First-principles data

Formula  Space group  System  Method  Remark  Result
monoclinic V2O5  C2/m, no. 12  Vac_V defect  r²SCAN+rVV10 with HSE06 band edges  further charges may be stable  transition level ε(−1/+1) measured from the VBM 1.13 eV; transition level ε(−1/+1) measured down from the CBM 2.01 eV; transition level ε(−2/−1) measured from the VBM 2.52 eV; transition level ε(−2/−1) measured down from the CBM 0.62 eV; transition level ε(−5/−2) measured from the VBM 3.10 eV; transition level ε(−5/−2) measured down from the CBM 0.03 eV
okayamalite (Ca2SiB2O7)  -  V_O defect, crystallographic site 8f, atomic coordinates (0.08, 0.18, 0.81)  r²SCAN with HSE06 band edges  further charges may be stable  transition level ε(0/+2) measured from the VBM 3.58 eV; transition level ε(0/+2) measured down from the CBM 4.15 eV; acceptor ionization energy (−1/0) 6.18 eV; transition level ε(−1/0) measured down from the CBM 1.54 eV; transition level ε(−2/−1) measured from the VBM 6.52 eV; transition level ε(−2/−1) measured down from the CBM 1.20 eV
tetragonal Ag2BeSnSe4  I-4, no. 82  V_Sn defect  r²SCAN+rVV10 with HSE06 band edges  further charges may be stable  transition level ε(+1/+2) measured from the VBM 0.23 eV; transition level ε(+1/+2) measured down from the CBM 1.21 eV; transition level ε(0/+1) measured from the VBM 0.45 eV; donor ionization energy (0/+1) 0.98 eV; acceptor ionization energy (−1/0) 1.08 eV; transition level ε(−1/0) measured down from the CBM 0.35 eV
α-Al2O3  R-3c  La on Al's site next to Zr on Al's site  DFT-HSE06  some electrons of La_Al–Zr_Al(-2) may be the host's own  transition level ε(−2/−1) measured from the VBM 7.99 eV; transition level ε(−2/−1) measured down from the CBM 0.12 eV
cubic Sc2O3  Ia-3, no. 206  N_O–H_i  DFT-HSE06  -  transition level ε(0/+3) measured from the VBM 1.36 eV; transition level ε(0/+3) measured down from the CBM 4.34 eV; transition level ε(−2/0) measured from the VBM 4.67 eV; transition level ε(−2/0) measured down from the CBM 1.03 eV
tetragonal Cu2InAlTe4  I-42m, no. 121  Sn_In defect  DD-RSH-CAM  -  transition level ε(0/+1) measured from the VBM 0.81 eV; donor ionization energy (0/+1) 0.66 eV; acceptor ionization energy (−1/0) 1.16 eV; transition level ε(−1/0) measured down from the CBM 0.32 eV
β-Si3N4  P63/m, no. 176  C_N–Hf_Si  DFT-HSE06  -  transition level ε(0/+1) measured from the VBM 1.26 eV; donor ionization energy (0/+1) 4.52 eV; acceptor ionization energy (−1/0) 1.80 eV; transition level ε(−1/0) measured down from the CBM 3.98 eV
tetragonal CdP2  I4122, no. 98  Ge_P defect  DD-RSH-CAM  -  transition level ε(0/+1) measured from the VBM 0.17 eV; donor ionization energy (0/+1) 1.28 eV; acceptor ionization energy (−1/0) 0.40 eV; transition level ε(−1/0) measured down from the CBM 1.05 eV